Q: What does r2SCAN give for an O atom (bonded to 1 Ga and 2 Zn; 3.45 Å from the defect) at an O vacancy (charge +2; the missing O was bonded to 1 Ga and 2 Zn; nearest metals Zn at 2.3 Å, Ga at 2.3 Å, Ga at 3.0 Å, Zn at 3.2 Å and Ga at 3.8 Å) in low-density non-crystalline InGaZnO4 (mass density 5.53 g/cm³) (remark: not checked against measurements; a learned potential made the glass; includes a lasting rearrangement of the glass; without the cell's charged background, about 0.2 eV higher per unit of positive charge; with the core hole its sign may differ)?
A: The O 1s binding energy shift in the initial-state approximation, relative to the O mean in the pristine film is -0.01 eV and the ΔEB(O 1s, initial state) with respect to the same site in the defect-free cell is 0.01 eV.